{"formula": "AlPd", "sg": "Pm-3m, no. 221", "case": "on the lattice of PdCu", "xc": "sX-LDA", "calculated band gap [eV]": 0.00}
{"formula": "MgNiSc", "sg": "Cmcm, no. 63", "xc": "DFT (PBEsol)", "calculated band gap [eV]": 0.00}
{"formula": "ordered In0.2Ga0.8P0.2As0.8", "sg": "R3m, no. 160", "case": "+1.5% biaxial strain in the (0001) plane", "xc": "DD-RSH-CAM", "calculated band gap [eV]": 0.79}
{"formula": "GeSi5", "sg": "Imm2, no. 44", "case": "-0.75% uniaxial strain along [010]", "xc": "HSE06 hybrid DFT", "calculated band gap [eV]": 1.05}
{"formula": "CaBiSe3", "sg": "C2/m", "xc": "HSE06 hybrid DFT", "calculated band gap [eV]": 1.68}
{"formula": "AuBrS", "sg": "P-1, no. 2", "xc": "revTPSS", "calculated band gap [eV]": 0.40}
{"formula": "B2CoIr2Sc", "sg": "Cccm, no. 66", "xc": "HSE03", "calculated band gap [eV]": 0.00}
{"formula": "Mg3S2SnTe2", "sg": "P3m1, no. 156", "case": "at 6 GPa", "xc": "GW (G0W0@HSE06)", "calculated band gap [eV]": 1.55}